Ba2LaFeO6 in Fm-3m
functional: r²SCAN
remark: not the ground state
lowest ω_opt(Γ) (< 0 if imaginary): 51.48 cm⁻¹

PdIn2 in I4/mcm
functional: PET-OMat-S (machine-learned potential)
lowest ω_opt(Γ) (< 0 if imaginary): 63.14 cm⁻¹

ZrTe2S in P21/m
functional: HSE06+D3(BJ)
lowest ω_opt(Γ) (< 0 if imaginary): 62.46 cm⁻¹

WC-type ZrTe, +1.5% uniaxial strain along [11-20], other dimensions held
functional: CHGNet 0.3.0 (machine-learned potential)
remark: doubtful: it relaxed to a cell whose proportions differ from the given one's by over 8%
lowest ω_opt(Γ) (< 0 if imaginary): 116.4 cm⁻¹